With DFT-HSE06, we obtain for interstitial O in amorphous InGaZnO4 of low density (5.24 g/cm³) (at a site where it rests at charge 0 as a peroxide ion, with O bonded to In at 2.14 Å, In at 2.15 Å, and O bonded to Zn at 2.04 Å, In at 2.28 Å) (remark: a learned potential made the glass; not checked against measurements, and a related check on crystals missed; the RPA puts such levels lower in energy; one site in one model; includes a lasting rearrangement of the glass) a (0/−2) CTL below the CBM of 1.19 eV.